Q: What does G0W0 from r2SCAN, before the exciton give for B-type Y₂O₃?
A: The theoretical band gap by G0W0, before the exciton is 6.25 eV.

Task: estimate the r²SCAN result for MnAl3 in P42/mnm.
Answer: net magnetic moment 0.00 μB per atom

Task: estimate the r2SCAN+U result for Ba₃CrO₆ in Cmc2₁, #36 (remark: not an altermagnet).
Answer: spin polarisation of a current along its best direction 0.00 %, largest altermagnetic splitting 0.00 eV and mean altermagnetic splitting 0.000 eV

Task: estimate the r²SCAN result for the (331) surface of half-Heusler LiMgSb in F-43m.
Answer: surface energy 0.56 J/m²

Task: estimate the r²SCAN result for MgZr₂O₅ in Cmcm, #63.
Answer: formation energy -3.50 eV per atom

Task: estimate the r2SCAN+rVV10 result for RbSn₃As₃ in Pnma, #62.
Answer: bulk modulus 24 GPa

Q: What does r²SCAN give for Tm₂Rh₃In in P3̄m1, #164?
A: The density is 11.77 g/cm³, the energy above competing phases is 9 meV/atom and the states at Fermi level is 0.30 per eV per atom.

Q: What does the RPA on formation and cohesion (on r2SCAN's orbitals) give for ScIn in P4/mmm?
A: The cohesive energy by the RPA is 3.67 eV per atom.

Task: estimate the GGA-PBEsol result for the CaAu₂Cd₅ (121) surface in Immm, #71.
Answer: work function 3.94 eV

Q: What does r2SCAN+rVV10 give for V₃O₇(OH) in P2₁/m, #11?
A: The density is 3.56 g/cm³, the energy above competing phases is 27 meV/atom and the cohesive energy is 5.63 eV/atom.

Task: estimate the r2SCAN+DMFT at 600 K result for Na₂CoSe₂ in Ibam, #72 (double counting: following, kelvin: 600).
Answer: magnetic ions' share of the states at the poorer edge of the gap by DMFT, taken as 0 if there is no gap or a wide band sets it 53 %

Task: estimate the r²SCAN result for the (100) surface of Hg2BeTe3 in Cmc21.
Answer: surface energy 0.13 J/m²